Calculated properties

When the etch step (*O)3Si(OH) + HF(g) + MeOH(g) → (*O)3SiF + CH3OH(g) + H2O(g) (HF replacing OH, with MeOH as the proton's relay) on a-SiO2 with 4.1 OH/nm² (site with one Si atom initially bonded to four O atoms (1.59, 1.61, 1.64, 1.65 Å), 1.45 nm² surface cell) is calculated with RPBE//r²SCAN+rVV10 (remark: not checked against measurements; one patch of a glass that a learned potential made; one site of one small amorphous model; the surface is metastable, as it has a lower form), the total binding energy of the two co-adsorbed molecules before reaction (negative if bound) is -0.81 eV, the energy of reaction between the separated reactants and the separated products is -0.19 eV, the energy of reaction at the most favorable site found, from isolated reactants to desorbed products is -0.33 eV and the reaction energy from the separated reactants to the adsorbed products, before desorption is -0.25 eV.